Formula & Case & Functional & Remark & Result \\
\hline
H/Si(100)-(2×1) (1 ML, one H per dimer atom) & C atom (in C2H5; bonded to 2 H and C, and to Si of the surface) of reacted C2H4 (turned into C2H5 (with H from the slab, on Si)), adsorption density 0.85 nm⁻² & r²SCAN+rVV10 & other products may be lower & bond length C-H 1.10 Å; bond length C-C 1.52 Å; bond length C-Si (to the surface) 1.89 Å; height above the adsorbate-free surface's top heavy atom 1.8 Å \\
Mo(110), with half a layer of O in threefold hollows (2×1) & C atom (bonded to H, 2 C and Ru; one of 4 alike) of intact adsorbed tricarbonyl(1,3-cyclohexadiene)ruthenium, coverage 0.89 per nm² & r²SCAN+rVV10 & at best metastable, as a reacted form is lower & bond length C-H 1.08 Å; shortest bond length C-C 1.41 Å; longest bond length C-C 1.43 Å; bond length C-Ru 2.20 Å; height above the adsorbate-free surface's top heavy atom 2.8 Å \\
hydroxylated m-HfO$_2$($\bar{1}$11) with terminal and bridging OH coverages of 2.3 and 2.3 nm⁻² & C atom (bonded to 3 H and Al) of intact adsorbed AlMe3, adsorption density 0.76 nm⁻² & r²SCAN+rVV10 & - & bond length C-H 1.10 Å; bond length C-Al 2.00 Å; height above the adsorbate-free surface's top heavy atom 2.5 Å \\
α-cristobalite SiO$_2$(101) slab with single (Q3) silanols at a coverage of 4.9 nm⁻² & C atom (in C8H12Ir; bonded to H, 2 C and Ir; one of 4 alike) of the adsorbed product of the step O-H* + Ir(EtCp)(cod) → O-Ir(cod)* + EtCpH (cod = 1,5-cyclooctadiene), adsorption density 0.61 nm⁻² & r²SCAN+rVV10 & the product may have lower forms & bond length C-H 1.09 Å; shortest bond length C-C 1.42 Å; longest bond length C-C 1.51 Å; bond length C-Ir 2.07 Å; height above the adsorbate-free surface's top heavy atom 2.3 Å \\
Ru(0001), with a quarter layer of O in hcp hollows (2×2) & C atom (bonded to 2 H, C and S) of intact adsorbed EtSH, coverage 0.99 per nm² & r²SCAN+rVV10 & - & bond length C-H 1.09 Å; bond length C-C 1.51 Å; bond length C-S 1.84 Å; height above the adsorbate-free surface's top heavy atom 2.3 Å \\
gaseous (tert-butylimido)tris(diethylamido)tantalum (Ta(NtBu)(NEt2)3) & C atom (bonded to 3 H and C; C-C 1.52 Å; one of 6 alike), isolated molecule & r²SCAN+rVV10 & - & bond length C-H 1.09 Å \\
amorphous Al$_2$O$_3$ with a surface OH density of 7.2 nm⁻² & C atom (in a molecule with no bond to the surface; bonded to H and 2 C; one of 2 alike) of intact adsorbed thiophene, adsorption density 0.90 nm⁻² & r²SCAN+rVV10 & one small patch, and a learned potential made the glass; the surface is metastable, as it has a lower form; a bond of the surface opens & bond length C-H 1.08 Å; shortest bond length C-C 1.37 Å; longest bond length C-C 1.42 Å; height above the adsorbate-free surface's top heavy atom 0.7 Å \\
(111)-oriented CoSi$_2$ with a bare surface ending in the atomic planes Si, Co, Si & C atom (bonded to 3 H, and to Si of the surface) of intact adsorbed CH3, adsorption density 0.91 nm⁻² & r²SCAN+rVV10 & - & bond length C-H 1.09 Å; bond length C-Si (to the surface) 1.89 Å; height above the adsorbate-free surface's top heavy atom 1.9 Å \\
pristine Cu(111) & C atom (bonded to 3 H and O; one of 3 alike) of intact adsorbed Si(nPr)(OMe)3, adsorption density 0.67 nm⁻² & r²SCAN+rVV10 & - & bond length C-H 1.09 Å; bond length C-O 1.44 Å; height above the adsorbate-free surface's top heavy atom 2.9 Å \\